DFT results

- AlP3Sc2 (space group P-6m2), at the lattice parameters of Sc2AlAs3: DFT-PBE mean nearest-neighbor separation 2.724 Å, avg. NN distance at the P site (6 neighbors) 2.735 Å
- MnSb9Zr5 (space group P4/n): DFT-PBE net magnetization 0.00 Bohr magnetons per atom
- AlMo6Pt (space group Pm-3), uniaxially strained by +0.75% along [111]: EAM (force field) strain energy 0.667 meV atom⁻¹, applied uniaxial stress (σ > 0 for tension) 1.788 GPa
- ordered Hf0.25Ti0.75O2 (space group C2/m), (100) biaxial strain, ε = +3%: MACE-MPA-0+D3(BJ) (machine-learned potential) strain energy 18.48 meV atom⁻¹, ⟨σ∥⟩ (tension positive) 9.075 GPa
- CuTa (space group R-3m): LDA+SOC electronic DOS in a window of about ±0.2 eV centered on the Fermi energy 0.828 states/eV per atom
- ordered Sn0.5Ge0.5Te (space group R-3m): DFT-r2SCAN formation energy from the elements -0.13 eV/atom
- KO6Ti2Y (space group Amm2): RPBE electron effective mass m* 1.78 m0
- Ga4P3As (space group Amm2): DFT-r2SCAN theoretical minimum direct band gap 1.709 eV
- Ba2FN (space group P-3m1): DFT-r2SCAN electron effective mass m* 0.64 m0
- GeSe2 (space group P-3m1): DFT (LDA) (remark: without LO-TO splitting) highest-frequency Γ mode without LO–TO splitting 274 cm-1
- wurtzite aluminum nitride, shear strain of +3.38% between the [1-100] and [0001] directions: DFT-PBE strain energy 4.256 meV atom⁻¹, shear stress σs 3.790 GPa
- AlCu6Sn (space group Pmm2), uniaxially strained by +1.5% along [001]: DFT-PBEsol cell volume per atom 13.0 Å^3/atom
- ordered Sn0.125Ge0.125Si0.75 (space group P-42m): B3PW91 theoretical band gap 1.17 eV
- SnSb (space group P4/mmm), +0.75% uniaxial strain along [110]: DFT-r2SCAN electronic DOS in a window of about ±0.2 eV centered on the Fermi energy 0.517 states/eV per atom, strain energy 0.081 meV atom⁻¹, applied uniaxial stress (σ > 0 for tension) 0.158 GPa
- BiLiO6TiZr (space group Cm): DFT-r2SCAN cell volume per atom 14.5 Å^3/atom
- ClHf2PSi2 (space group P4mm): revPBE cell volume per atom 17.4 Å^3/atom
- MoN3W2 (space group P-62c): DFT-PBEsol cell volume per atom 10.0 Å^3/atom
- ordered BaZr0.5Ti0.5O3 (space group Pmm2), at a pressure of 9 GPa: DFT-HSE06 theoretical minimum direct band gap 4.054 eV
- ordered CuGaS0.5Se1.5 (space group P3m1): optB88-vdW (remark: doubtful) electronic DOS in a window of about ±0.2 eV centered on the Fermi energy 0.301 states/eV per atom
- ordered Ta0.5Nb0.5B (space group Amm2), shear strain of +1.5% between the [001] and [100] directions: DFT-PBE electronic DOS in a window of about ±0.2 eV centered on the Fermi energy 0.220 states/eV per atom, average vF 6.083 10⁵ m/s
- GeZr2SiO8 (space group Cmm2): DFT-PBE cell volume per atom 10.9 Å^3/atom
- ordered Sn0.75Ge0.25O2 (space group P2), uniaxially strained by +2% along [010]: DFT-PBEsol cell volume per atom 11.3 Å^3/atom
- Ga2LaPd (space group Cmmm), -3% strain along [001], no Poisson relaxation: DFT-PBE mean nearest-neighbor separation 2.714 Å, shortest bond length from Ga to its first coordination sphere 2.513 Å, longest Ga–neighbour distance in the first coordination sphere 2.607 Å
- O6SnTe2 (space group Pa-3): SevenNet-l3i5 (machine-learned potential) cell volume per atom 18.2 Å^3/atom
- zinc-blende Si0.5Ge0.5 (space group F-43m): DFT-r2SCAN cell volume per atom 21.5 Å^3/atom
- ordered In0.5Al0.5N (space group P3m1): DFT (LDA) directional harmonic mean hole mass ⟨1/mh*⟩⁻¹ 0.402 m0
- GeSi2N4 (space group Pm): RPBE theoretical band gap 3.85 eV
- VW2N3 (space group P-6m2): DFT-PBE cell volume per atom 9.9 Å^3/atom
- Ge7C (space group P-43m), +3% biaxial strain in the (001) plane: DFT-PBE electronic DOS in a window of about ±0.2 eV centered on the Fermi energy 0.121 states/eV per atom
- InTe (space group P63/mmc): PBE+D3(BJ) (remark: doubtful: the gap is so narrow that the bands may be inverted) directional harmonic mean hole mass ⟨1/mh*⟩⁻¹ 0.096 m0 [expt.: InTe (tetragonal, I4/mcm): hole mass = 0.26 m_e]
- CuNiRu (space group I4mm), at the lattice parameters of CoNiCu: DFT-PBEsol basal-plane ρλ 4.816 10⁻¹⁶ Ω m², out-of-plane (c-axis) ρλ product 7.739 10⁻¹⁶ Ω m²
- BaHg (space group Pm-3m), (001) biaxial strain, ε = -1%: PBE+D4 cell volume per atom 35.2 Å^3/atom